Simulation summary

Rb2CrS2 (space group Immm) | r2SCAN+rVV10 | shear modulus: 19 GPa | Young's modulus: 47 GPa
AgNbO4 (space group P-1) | r²SCAN | density: 5.34 g/cm³ | energy above competing phases: 19 meV/atom | cohesive energy: 5.18 eV/atom
Zr2SnS6 (space group P-31m) | r2SCAN+rVV10 | theoretical band gap: 0.65 eV
GaO (space group Pnnm) | r²SCAN | volume: 14.8 Å³ per atom
CaHfSe3 (space group Pnma) | r2SCANh | volume: 24.9 Å³ per atom
CoInTeO5 (space group Pc) | r2SCAN+U+rVV10 | energy of formation: -1.37 eV per atom
τ-manganese aluminum (space group P4/mmm) | r²SCAN | energy of formation: -0.32 eV per atom [experiment: MnAl (phase not stated): formation enthalpy -43.4 kJ/mol, or -0.225 eV/atom]
Mn4O5(OH)3 (space group Pm) | r2SCAN+U | net moment: 0.00 μB per atom
CaMnO(SeO3) (space group P21/c) | r2SCAN+U | density: 3.97 g/cm³ | energy above competing phases: 122 meV/atom
Fe11Co2Pt3 (space group Pm-3m), (210) surface | r²SCAN | surface energy: 2.42 J/m²
Cs4AuInSn3 (space group Cc) | HSE | theoretical least direct gap: 0.87 eV | theoretical band gap with spin-orbit coupling: 0.81 eV
Ba2La2NiAs4 (space group Pm) | r²SCAN | largest atomic moment: 0.41 μB | magnetisation: 0.01 T | size of the spin polarisation at Fermi level: 25 % | lead of parallel spins over the best other order: -5 meV per magnetic atom